At the HSE06 ΔSCF on r²SCAN+rVV10 geometries level, an N atom (in C12H31N4W; bonded to H, 2 C and W; donating an H bond to O) of reacted W(NtBu)2(NMe2)2 (turned into C12H31N4W (with H from the slab, on O)) on a-Al2O3 (7.2 OH/nm²) (areal coverage of 0.45 per square nanometer) (remark: not checked against measurements; one small patch, and a learned potential made the glass; the surface is metastable, as it has a lower form; other products may be lower) shows a core-level N 1s binding-energy shift (relative to N bonded to 2 C and W in gaseous W(NtBu)2(NMe2)2) of 1.92 eV.